First-principles data

DFT (PBEsol) predicts that HgBeZn2S2Se2 (P2) (+4.5% shear strain between [001] and [010]) has an energy relative to the unstrained cell of 5.130 meV/atom and a shear stress of 1.768 GPa.
SCAN+rVV10 predicts that Sn2TiSe4Te2 (C2/m) (at 6 GPa) has a calculated band gap of 0.00 eV.